DFT results

Crystal & System & Method & Remark & ω$_{harm}$ [1/cm] \\
\hline
SiO$_2$(101) (α-cristobalite) terminated by 2.4 OH and 2.4 trimethylsilyloxy groups per nm² & band of the Si-O stretch of OH bonded to Si (one mode per cell) at the reacting site after the step O-H* + HfCl4 → O-HfCl3* + HCl, simulation cell of 1.6 nm² & rev-vdW-DF2 & such values missed their lab check in r2SCAN+rVV10; one of several forms of this termination; the product may have lower forms & 933 \\